Simulation summary

Formula  Space group  Method  Result
orthorhombic UAgCsTe3  Cmcm  hybrid DFT (HSE06)  theoretical least direct gap 1.69 eV
tetragonal InIr2Si2  I4/mmm  DFT (r2SCAN)  states at Fermi level with spin-orbit coupling 0.28 per eV per atom
orthorhombic SnIn2TeO8  Cmmm  DFT (r2SCAN)  electron mass (along c) 0.21 m_e; electron mass (along a) 0.22 m_e; electron mass (along b) 0.28 m_e
tetragonal Al2S3  I41/amd  DFT (r2SCAN)  mean electron mass 0.40 electron masses
tetragonal SnYCa2N  P4/mmm  DFT (r2SCAN)  absorption of a small sphere in water (400 to 700 nm) 11 μm²/μm³; absorption of a small sphere in water (700 to 1350 nm) 4.7 μm²/μm³
Ba3In2Sn2  Immm  DFT (r2SCAN)  nearest neighbours (In–In) 2.78 Å; nearest neighbours (In–Sn) 2.90 Å; nearest neighbours (Ba–In) 3.66 Å
rhombohedral Cu2Rh7Y3  R-3m  DFT (r2SCAN)  mean Bader charge (Y) 1.73 e; mean Bader charge (Rh) -0.72 e; mean Bader charge (Cu) -0.09 e
tetragonal W3Ta2  P4/mmm  DFT (r2SCAN)  resistivity times mean free path along worst axis 11.3 ×10⁻¹⁶ Ω m²
tetragonal IrCs4O5  I4  r2SCAN shifted to the HSE06 gap  refractive index at 589 nm (across c) 2.18; refractive index at 589 nm (along c) 1.91
tetragonal Ni5Co  P4/mmm  DFT (r2SCAN)  electrons per atom (filled shells, Co 3d) 7.7; band centre from the Fermi level (filled shells, Co 3d) -2.99 eV; electrons per atom (filled shells, Ni 3d) 8.8; band centre from the Fermi level (filled shells, Ni 3d) -2.42 eV
CuAgAu3  C2/m  DFT (r2SCAN)  permittivity at 633 nm (ε1) -11; permittivity at 633 nm (ε2) 7.8
trigonal CdHoNaCl6  P-31c  r2SCAN+rVV10 shifted to the HSE06 gap  refractive index at 589 nm (across c) 1.78; refractive index at 589 nm (along c) 1.76
monoclinic Bi6IrNi  C2/m  r2SCAN+rVV10  electrons per atom (filled shells, Ni 3d) 8.9; band centre from the Fermi level (filled shells, Ni 3d) -2.26 eV; electrons per atom (filled shells, Ir 5d) 8.2; band centre from the Fermi level (filled shells, Ir 5d) -2.88 eV; electrons per atom (filled shells, Bi 6s) 1.8; band centre from the Fermi level (filled shells, Bi 6s) -11.17 eV
trigonal HgGeTeO6  P312  DFT (r2SCAN)  hole mass (in the ab plane) 1.5 m_e; hole mass (along c) 0.91 m_e
triclinic C12H10ClNO2Ru  P-1  r2SCAN+SOC  valence spin splitting 0.00 meV; valence spin splitting coefficient α 0.00 eV Å; conduction spin splitting 0.00 meV; conduction spin splitting coefficient α 0.00 eV Å
monoclinic Cd2MgBr6  C2/m  r2SCAN+rVV10 shifted to the HSE06 gap  refractive index at long wavelengths 1.94; electronic permittivity 3.77; refractive index at 589 nm 1.99; birefringence at long wavelengths 0.036; birefringence at 589 nm 0.040; Abbe number 29